First-principles data

formula, space group, system, theory, ionization potential [eV]
Cl1 La1 O4 S1, "P21/c, #14", "(11-2) face, terminated by O over O, from the bulk band edges", HSE06, 8.80
dolomite-type SrSn(BO3)2, R-3, "(01-12) surface, ending in half a plane of O over B, O, half a plane of O and SrSn, from the bulk band edges", r²SCAN, 7.79
defect chalcopyrite ZnGa2S4, I-4, "(110) surface, ending in half a plane of GaS2 over ZnGaS2, from the bulk band edges", r²SCAN, 7.19
wurtzite boron phosphide, -, "(10-10) face, terminated by BP over BP, from the bulk band edges", HSE06, 5.20
B4 Ba5 F2 O10, "C2/c, #15", "(10-1) face, terminated by Ba over O, from the bulk band edges", HSE06, 5.65
Ba2 F1 In1 O3, "P4/nmm, #129", "(001) face, terminated by F over Ba, from the bulk band edges", r²SCAN, 3.56
As1 Ca1 Cu1, "P63/mmc, #194", "(10-11) face, terminated by half a plane of Ca over Cu, from the bulk band edges", HSE06, 2.43
K4(H6TeO6)(P4O12)·2H2O, "C2/c, #15", "(11-1) face, terminated by HO (out of KHO) over half a plane of H, O, H (out of HOP), HO (out of HO3), O (out of KH2O), TeO (out of TeO2), KH2 (out of KH2O), HO3, OP (out of HOP) and O, from the bulk band edges", r²SCAN, 7.17